DFT results

La2Cu2In [P4/mbm] was studied in r2SCAN, where its principal EFG component V_zz at the La site equals 1.25 ×10²¹ V/m², its La-site field-gradient asymmetry parameter equals 0.44, its modulus of the lanthanum nuclear quadrupole coupling e²Qq/h equals 6.20 MHz, its highest-frequency La NQR line equals 1.30 MHz, its principal EFG component V_zz at the Cu site equals 5.74 ×10²¹ V/m² and its Cu-site field-gradient asymmetry parameter equals 0.26. monoclinic Ca3CuSn3 [C2/m] was studied in r2SCAN, where its principal EFG component V_zz at the Cu site equals 2.01 ×10²¹ V/m², its Cu-site field-gradient asymmetry parameter equals 0.53, its modulus of the copper nuclear quadrupole coupling e²Qq/h equals 10.7 MHz and its highest-frequency Cu NQR line equals 5.59 MHz. monoclinic BaPt(PO4)2 [C2/m] was studied in r2SCAN, where its principal EFG component V_zz at the Ba site equals -15.2 ×10²¹ V/m², its Ba-site field-gradient asymmetry parameter equals 0.19, its modulus of the barium nuclear quadrupole coupling e²Qq/h equals 86.5 MHz, its highest-frequency Ba NQR line equals 43.5 MHz, its principal EFG component V_zz at the P site equals -2.64 ×10²¹ V/m² and its P-site field-gradient asymmetry parameter equals 0.13. rhombohedral Sr2MgPt [R3m] was studied in r²SCAN+rVV10, where its principal EFG component V_zz at the Mg site equals 2.40 ×10²¹ V/m², its Mg-site field-gradient asymmetry parameter equals 0.00, its modulus of the magnesium nuclear quadrupole coupling e²Qq/h equals 11.5 MHz and its highest-frequency Mg NQR line equals 3.46 MHz. Zr2CoSi [P21/m] was studied in r2SCAN, where its principal EFG component V_zz at the Co site equals 3.78 ×10²¹ V/m², its Co-site field-gradient asymmetry parameter equals 0.46, its modulus of the cobalt nuclear quadrupole coupling e²Qq/h equals 38.4 MHz, its highest-frequency Co NQR line equals 8.04 MHz, its principal EFG component V_zz at the Si site equals 1.43 ×10²¹ V/m² and its Si-site field-gradient asymmetry parameter equals 0.62. monoclinic Mg2MnTe3 [Cc] was studied in r²SCAN+rVV10, where its principal EFG component V_zz at the Mn site equals -0.098 ×10²¹ V/m², its Mn-site field-gradient asymmetry parameter equals 0.57, its modulus of the manganese nuclear quadrupole coupling e²Qq/h equals 0.781 MHz and its highest-frequency Mn NQR line equals 0.222 MHz. Within r2SCAN, orthorhombic Sc6Rh5Zn [Immm] is found to have a principal EFG component V_zz at the Zn site of -0.76 ×10²¹ V/m², a Zn-site field-gradient asymmetry parameter of 0.36, a modulus of the zinc nuclear quadrupole coupling e²Qq/h of 2.24 MHz and a highest-frequency Zn NQR line of 0.655 MHz. orthorhombic Ta2NiSi [Amm2] was studied in r2SCAN, where its principal EFG component V_zz at the Ni site equals 1.48 ×10²¹ V/m², its Ni-site field-gradient asymmetry parameter equals 0.05, its modulus of the nickel nuclear quadrupole coupling e²Qq/h equals 5.79 MHz, its highest-frequency Ni NQR line equals 2.90 MHz, its principal EFG component V_zz at the Si site equals 1.19 ×10²¹ V/m² and its Si-site field-gradient asymmetry parameter equals 0.57. Within r²SCAN+rVV10, orthorhombic TlBi3O4Cl2 [Amm2] is found to have a principal EFG component V_zz at the Tl site of -10.1 ×10²¹ V/m², a Tl-site field-gradient asymmetry parameter of 0.27, a principal EFG component V_zz at the O site of -6.05 ×10²¹ V/m², an O-site field-gradient asymmetry parameter of 0.07, a modulus of the oxygen nuclear quadrupole coupling e²Qq/h of 3.75 MHz and a highest-frequency O NQR line of 1.12 MHz. monoclinic C12H14Cl2I4N2Pb [P21/c] was studied in r²SCAN+rVV10, where its principal EFG component V_zz at the Cl site equals 35.0 ×10²¹ V/m², its Cl-site field-gradient asymmetry parameter equals 0.13, its modulus of the chlorine nuclear quadrupole coupling e²Qq/h equals 69.1 MHz and its highest-frequency Cl NQR line equals 34.7 MHz. Within r2SCAN, tetragonal PtIn4 [I4/mmm] is found to have a principal EFG component V_zz at the In site of 14.8 ×10²¹ V/m², an In-site field-gradient asymmetry parameter of 0.13, a modulus of the indium nuclear quadrupole coupling e²Qq/h of 276 MHz and a highest-frequency In NQR line of 46.0 MHz. Na4Ho3BiO8 [R-3m] was studied in r2SCAN, where its principal EFG component V_zz at the Bi site equals 6.32 ×10²¹ V/m², its Bi-site field-gradient asymmetry parameter equals 0.00, its modulus of the bismuth nuclear quadrupole coupling e²Qq/h equals 64.5 MHz and its highest-frequency Bi NQR line equals 10.7 MHz. monoclinic CuAg4 [C2/m] was studied in r2SCAN, where its principal EFG component V_zz at the Cu site equals 0.21 ×10²¹ V/m², its Cu-site field-gradient asymmetry parameter equals 0.66, its modulus of the copper nuclear quadrupole coupling e²Qq/h equals 1.09 MHz and its highest-frequency Cu NQR line equals 0.585 MHz. monoclinic Y2Co [C2/m] was studied in r2SCAN, where its principal EFG component V_zz at the Co site equals -2.79 ×10²¹ V/m², its Co-site field-gradient asymmetry parameter equals 0.59, its modulus of the cobalt nuclear quadrupole coupling e²Qq/h equals 28.4 MHz and its highest-frequency Co NQR line equals 5.85 MHz. Within r2SCAN, tetragonal Ba2CaWO6 [I4/m] is found to have a principal EFG component V_zz at the Ba site of -3.60 ×10²¹ V/m², a Ba-site field-gradient asymmetry parameter of 0.00, a modulus of the barium nuclear quadrupole coupling e²Qq/h of 20.6 MHz, a highest-frequency Ba NQR line of 10.3 MHz, a principal EFG component V_zz at the Ca site of 0.053 ×10²¹ V/m² and a Ca-site field-gradient asymmetry parameter of 0.00. Within r²SCAN+rVV10, cubic Cs6RaCl8 [Fm-3m] is found to have a principal EFG component V_zz at the Cs site of 2.37 ×10²¹ V/m², a Cs-site field-gradient asymmetry parameter of 0.78, a modulus of the cesium nuclear quadrupole coupling e²Qq/h of 0.197 MHz, a highest-frequency Cs NQR line of 0.039 MHz and a principal EFG component V_zz at the Ra site of 0.00 ×10²¹ V/m². Within r2SCAN, tetragonal MnPd2Cu [P4/mmm] is found to have a principal EFG component V_zz at the Mn site of -1.02 ×10²¹ V/m², a Mn-site field-gradient asymmetry parameter of 0.00, a modulus of the manganese nuclear quadrupole coupling e²Qq/h of 8.12 MHz, a highest-frequency Mn NQR line of 2.44 MHz, a principal EFG component V_zz at the Pd site of -4.50 ×10²¹ V/m² and a Pd-site field-gradient asymmetry parameter of 0.82. Within r2SCAN, tetragonal TmRh2Si2 [I4/mmm] is found to have a principal EFG component V_zz at the Rh site of -1.18 ×10²¹ V/m², a Rh-site field-gradient asymmetry parameter of 0.00, a principal EFG component V_zz at the Si site of 0.38 ×10²¹ V/m² and a Si-site field-gradient asymmetry parameter of 0.00. orthorhombic BaCeAgSeS2 [Cmcm] was studied in r²SCAN+rVV10, where its principal EFG component V_zz at the Se site equals -10.4 ×10²¹ V/m², its Se-site field-gradient asymmetry parameter equals 0.42, its principal EFG component V_zz at the S site equals 5.80 ×10²¹ V/m², its S-site field-gradient asymmetry parameter equals 0.08, its modulus of the sulfur nuclear quadrupole coupling e²Qq/h equals 9.74 MHz and its highest-frequency S NQR line equals 4.88 MHz. Within r2SCAN, monoclinic Cs2HfMo3O12 [C2/c] is found to have a principal EFG component V_zz at the Cs site of 3.83 ×10²¹ V/m², a Cs-site field-gradient asymmetry parameter of 0.65, a modulus of the cesium nuclear quadrupole coupling e²Qq/h of 0.318 MHz, a highest-frequency Cs NQR line of 0.065 MHz, a principal EFG component V_zz at the Hf site of 7.97 ×10²¹ V/m² and a Hf-site field-gradient asymmetry parameter of 0.92. Within r²SCAN+U, monoclinic Ag3MnF6 [P21/c] is found to have a principal EFG component V_zz at the Mn site of -5.99 ×10²¹ V/m², a Mn-site field-gradient asymmetry parameter of 0.18, a modulus of the manganese nuclear quadrupole coupling e²Qq/h of 47.8 MHz and a highest-frequency Mn NQR line of 14.3 MHz. Within r2SCAN, tetragonal La8Sn5As [I-4] is found to have a principal EFG component V_zz at the As site of 7.05 ×10²¹ V/m², an As-site field-gradient asymmetry parameter of 0.00, a modulus of the arsenic nuclear quadrupole coupling e²Qq/h of 53.0 MHz and a highest-frequency As NQR line of 26.5 MHz. Within r2SCAN, cubic TiFe4Al [F-43m] is found to have a principal EFG component V_zz at the Ti site of 0.00 ×10²¹ V/m², a principal EFG component V_zz at the Fe site of -7.80 ×10²¹ V/m², a Fe-site field-gradient asymmetry parameter of 0.00 and a principal EFG component V_zz at the Al site of 0.00 ×10²¹ V/m². Within r2SCAN, BaAgIn4 [Cmcm] is found to have a principal EFG component V_zz at the Ba site of 4.26 ×10²¹ V/m², a Ba-site field-gradient asymmetry parameter of 0.43, a modulus of the barium nuclear quadrupole coupling e²Qq/h of 24.3 MHz, a highest-frequency Ba NQR line of 12.5 MHz, a principal EFG component V_zz at the Ag site of -0.25 ×10²¹ V/m² and an Ag-site field-gradient asymmetry parameter of 0.87.